## ordered Hf0.8Zr0.2Se1.6Te0.4 [P3m1]
r2SCAN+D3(BJ)-ATM results
density of states within about 0.4 eV of the Fermi level: 0.171 states/eV per atom